## pristine W(110), reaction Hf(OiPr)4 → C12H27HfO4* + H* (by C-H scission; Hf(OiPr)4 = tetraisopropoxohafnium) at a full inhibitor layer of butanethiol (bound by BuSH → C4H9* + S* + ½ H2; 2.7 per nm²), 10 Pa gas pressure, 1.48 nm² cell
transition-state theory on optB88-vdW//r2SCAN+rVV10 results
remark: not checked against measurements; an unconfirmed saddle; with estimated vibrations
log10 of the rate constant of the reverse reaction in s⁻¹ at 250 °C: 1.8
log10 γ (γ = reaction probability per collision) at 250 °C: -9.6

## O-terminated TiN(111) with 1 ML O on the sites of the next N layer and H on 1/3 of the O atoms, reaction O-H* + HfCl4 → O-HfCl3* + HCl, 10 Pa gas pressure, 0.93 nm² cell
transition-state theory on rev-vdW-DF2//r2SCAN+rVV10 results
remark: this method missed its lab check on sticking probabilities; a higher saddle may lie on the way; other bonds change too
log10 of the rate constant of the reverse reaction in s⁻¹ at 250 °C: 6.4
log10 γ (γ = reaction probability per collision) at 250 °C: 0.0

## amorphous HfO2 with a surface F density of 6.7 nm⁻², reaction F* + BuSH → SBu* + HF (BuSH = butanethiol), 10 Pa gas pressure, 1.19 nm² cell
transition-state theory on optB88-vdW//r2SCAN+rVV10 results
remark: r2SCAN+rVV10 missed its lab check on sticking probabilities; one patch of a glass that a learned potential made; other bonds change too; the slab has a lower form
log10 of the rate constant of the reverse reaction in s⁻¹ at 250 °C: 6.6

## pristine Ru(0001), reaction RuO4 → RuO3* + O* at a full inhibitor layer of acetylacetone (enol) (bound by Hacac → C5H7O2* + ½ H2; 2.5 per nm²), 10 Pa gas pressure, 1.57 nm² cell
transition-state theory on r2SCAN+rVV10 results
remark: not checked against measurements; the inhibitors move aside, over an unknown barrier; with estimated vibrations
log10 of the rate constant of the reverse reaction in s⁻¹ at 250 °C: 2.5
log10 γ (γ = reaction probability per collision) at 250 °C: 0.0